First-principles data

| Compound | Case | Theory | Remark | Result |
|---|---|---|---|---|
| H/Si(111) at a coverage of one H on each first-layer Si | reaction Si-H* + GaMe3 → Si-GaMe2* + CH4 (ligand exchange on a hydrogen-ended surface), A_cell = 1.15 nm² | transition-state theory on HSE06-D3(BJ)//r2SCAN+rVV10 with a ωB97M-V cluster correction | not checked against measurements | log10(r/s⁻¹) per free site from the gas at 1 Torr and 100 °C -14.2; log10(r/s⁻¹) per free site from the gas at 1 Torr and 200 °C -11.2; log10(r/s⁻¹) per free site from the gas at 1 Torr and 300 °C -9.2; log10(r/s⁻¹) per free site from the gas at 1 Torr and 400 °C -7.7; base-10 log of the elementary-step rate constant, in s⁻¹, from the adsorbed initial state at 100 °C -8.0; base-10 log of the elementary-step rate constant, in s⁻¹, from the adsorbed initial state at 200 °C -3.9 |
| OH-terminated SiO₂(101) (α-cristobalite, single silanols, 4.9 OH nm⁻²) | etch step (*O)3Si(OH) + H2O(g) → (*O)2Si(OH)2 + *OH (H2O breaking the Si-O back bond, with a neighbouring group of the surface as the proton's relay), A_cell = 1.63 nm² | transition-state theory on rev-vdW-DF2//r2SCAN+rVV10 | r2SCAN+rVV10 missed its lab check on barriers; a higher saddle may lie on the way; a lower path may exist | log10(r/s⁻¹) for barrier crossing per vacant site from the gas at 1 Torr and 25 °C -25.1; log10(r/s⁻¹) for barrier crossing per vacant site from the gas at 1 Torr and 250 °C -13.9; log10(r/s⁻¹) for barrier crossing per vacant site from the gas at 1 Torr and 600 °C -7.8; log base 10 of the per-second reaction rate constant of the adsorbed species at 25 °C -24.7; log base 10 of the per-second reaction rate constant of the adsorbed species at 250 °C -9.0; log base 10 of the per-second reaction rate constant of the adsorbed species at 600 °C -0.8 |
| H/Ge(111) at a coverage of one H on every top-layer Ge atom | etch step (*Ge)SiHF2 + HCl(g) → *GeH + SiHClF2(g) (HCl breaking the last Si-Ge back bond), A_cell = 1.25 nm² | transition-state theory on RPBE//r2SCAN+rVV10 | r2SCAN+rVV10 missed its lab check on barriers | log10(r/s⁻¹) for barrier crossing per vacant site from the gas at 1 Torr and 25 °C -23.4; log10(r/s⁻¹) for barrier crossing per vacant site from the gas at 1 Torr and 250 °C -12.4; log10(r/s⁻¹) for barrier crossing per vacant site from the gas at 1 Torr and 600 °C -6.4 |
| H-terminated Si(001)-(2×1) | reaction Ge2H6(g) + H* → GeH3* + GeH4(g) (exchange with a surface group; the molecule's Ge atom gives one of its own H atoms to the leaving group, and takes the surface's) at a surface Ge atom next to Ge, in-plane supercell area 2.36 nm² | transition-state theory on rev-vdW-DF2//r2SCAN+rVV10 | not checked against measurements | log10(rate/s⁻¹) per free site from the gas at 1 Torr, 400 °C -5.3; log10(rate/s⁻¹) per free site from the gas at 1 Torr, 600 °C -3.3; log10(rate/s⁻¹) per free site from the gas at 1 Torr, 800 °C -2.0; log10(rate/s⁻¹) per free site from the gas at 1 Torr, 1000 °C -1.0; log10[k(400 °C)/s⁻¹], starting from the adsorbed state 3.4; log10[k(600 °C)/s⁻¹], starting from the adsorbed state 5.8 |
| otherwise H-covered 4H-SiC(11-20) | reaction SiCl4(g) → SiCl3* + Cl* (dissociative adsorption; SiCl3 goes to the C atom and Cl to the Si atom) at two bonded surface atoms (bare Si and bare C), 1.07 nm² cell | transition-state theory on ωB97M-V//r2SCAN+rVV10 | r2SCAN+rVV10 missed its lab check on barriers | log10(rate/s⁻¹) per free site from the gas at 1 Torr, 1100 °C 1.3; log10(rate/s⁻¹) per free site from the gas at 1 Torr, 1350 °C 1.4; log10(rate/s⁻¹) per free site from the gas at 1 Torr, 1600 °C 1.5; log10[k(1100 °C)/s⁻¹], starting from the adsorbed state 9.7; log10[k(1350 °C)/s⁻¹], starting from the adsorbed state 10.0; log10[k(1600 °C)/s⁻¹], starting from the adsorbed state 10.2 |
| β-Si3N4(0001) with 6.0 NH2 and 6.0 NH per nm² | reaction N-H* + SiH3(NMe2) → N-SiH3* + HNMe2 (first ligand exchange), 1.50 nm² cell | transition-state theory on HSE06-D3(BJ)//r2SCAN+rVV10 with a ωB97M-V cluster correction | r2SCAN+rVV10 missed its lab check on barriers | log10(r/s⁻¹) per free site from the gas at 1 Torr and 100 °C -10.6; log10(r/s⁻¹) per free site from the gas at 1 Torr and 200 °C -8.3; log10(r/s⁻¹) per free site from the gas at 1 Torr and 300 °C -6.8; log10(r/s⁻¹) per free site from the gas at 1 Torr and 400 °C -5.7; base-10 log of the elementary-step rate constant, in s⁻¹, from the adsorbed initial state at 100 °C -3.9; base-10 log of the elementary-step rate constant, in s⁻¹, from the adsorbed initial state at 200 °C -0.6 |
| clean anatase TiO₂(101) | etch step *Ti + *OH + HF(g) → *Ti-F + H2O(g) (HF turning OH into H2O; once the site has reacted with 1 HF), 1.16 nm² slab cell | transition-state theory on ωB97M-V//r2SCAN+rVV10 | not checked against measurements; the barrier may be largely the molecule's release from another site; the products lie above the transition state | log10(rate/s⁻¹) per free site, from the gas at 1 Torr and 600 °C 4.1; log10 of the kinetic constant in s⁻¹ for the adsorbed molecule passing over the barrier at 25 °C 6.1; log10 of the kinetic constant in s⁻¹ for the adsorbed molecule passing over the barrier at 250 °C 9.1; log10 of the kinetic constant in s⁻¹ for the adsorbed molecule passing over the barrier at 600 °C 10.7 |
| OH-covered a-InGaZnO₄ with 6.9 OH nm⁻² | reaction O-Ga(NMe2)2* + H2O → O-Ga(NMe2)(OH)* + HNMe2 (co-reactant's ligand exchange; following O-H* + Ga(NMe2)3 → O-Ga(NMe2)2* + HNMe2; the grafted Ga is bonded to one O and one OH of the surface), in-plane supercell area 1.16 nm² | transition-state theory on ωB97M-V//r2SCAN+rVV10 | r2SCAN+rVV10 missed its lab check on barriers; a higher saddle may lie on the way; a lower path may exist; one patch of a glass that a learned potential made | log10(rate/s⁻¹) per free site from the gas at 1 Torr, 100 °C 0.7; log10(rate/s⁻¹) per free site from the gas at 1 Torr, 200 °C 1.1; log10(rate/s⁻¹) per free site from the gas at 1 Torr, 300 °C 1.4; log10(rate/s⁻¹) per free site from the gas at 1 Torr, 400 °C 1.6; log10[k(100 °C)/s⁻¹], starting from the adsorbed state 3.5; log10[k(200 °C)/s⁻¹], starting from the adsorbed state 5.4 |